Calculated properties

Calculations on a missing Zr atom in m-ZrO2 (charge -3, spin 1/2, about C1 symmetry, nucleus: Zr with 7 O at 2.07 to 2.25 Å, 3.2 Å from the atom with the most spin) with PBEsol on HSE06 geometries (remark: this charge is never the stable one) yield an e²qQ/h (⁹¹Zr) of -19.8 MHz and an atomic spin population (Voronoi partitioning) of -0.002 electrons.
Calculations on a Ti dopant on a Hf site in ordered Hf0.5Zr0.5O2 (Pc, No. 7) (polar orthorhombic phase, Hf and Zr in alternate (001) planes, charge +2, spin 1, about C1 symmetry, nucleus: Zr with 7 O at 2.10 to 2.23 Å, 2.19 Å from the atom with the most spin) with PBEsol on HSE06 geometries (remark: not checked against measurements; a lower, rearranged state exists; the sign means little, as η is near 1) yield an e²qQ/h (⁹¹Zr) of 14.7 MHz.
Calculations on a complex of a Zr dopant on a Si site and a missing Si atom in α-quartz SiO2 (P3_221, No. 154) (charge -1, spin 1/2, about C1 symmetry, nucleus: Zr with 6 O at 1.96 to 2.42 Å, part of the defect, 2.42 Å from the atom with the most spin) with HSE06 yield an e²qQ/h (⁹¹Zr) of -60.7 MHz, an EFG asymmetry parameter η of 0.73, an atomic spin population (Voronoi partitioning) of -0.004 electrons, an atomic s spin population ρs (PAW sphere) of -0.001 electrons and a d-orbital spin population in the atom's PAW sphere of -0.003 electrons.
With r2SCAN on HSE06 geometries, we obtain for a Zr dopant on an Al site in sapphire (Al2O3) (charge 0, spin 1/2, about C1 symmetry, nucleus: Zr with 6 O at 1.99 to 2.19 Å, part of the defect and with the most spin) (remark: not checked against measurements) an e²qQ/h (⁹¹Zr) of -49.4 MHz.
Calculations on a Zr dopant on a Hf site in monoclinic HfO2 (P2_1/c, No. 14) (charge -1, spin 1/2, about C1 symmetry, nucleus: Zr with 7 O at 2.11 to 2.30 Å, part of the defect and with the most spin) with DD-PBE0 on HSE06 geometries (remark: not checked against measurements) yield an e²qQ/h (⁹¹Zr) of -25.4 MHz.
Calculations on a missing Si atom in zircon (ZrSiO4) (charge -1, spin 1/2, about C1 symmetry, nucleus: Zr with 8 O at 2.10 to 2.28 Å, 3.1 Å from the atom with the most spin) with HSE06 (remark: the state is in doubt) yield an e²qQ/h (⁹¹Zr) of -14.0 MHz, an EFG asymmetry parameter η of 0.75, an atomic spin population (Voronoi partitioning) of 0.003 electrons and a d-orbital spin population in the atom's PAW sphere of 0.002 electrons.